tetragonal diindium trisulfide | DFT-HSE06 | theoretical band gap 1.87 eV [measured: band gap 2.0 eV (β, direct)]
Al2 Cd3 Mg1 Na2 Te8 (P1) | DFT-HSE06 | theoretical band gap 2.24 eV
Cs3AsTe3 (C2/c) | DFT-HSE06 | theoretical band gap 1.40 eV
ordered Cd$_{0.75}$Zn$_{0.25}$S (P6$_3$mc) | G0W0 with spin-orbit coupling | theoretical band gap 2.65 eV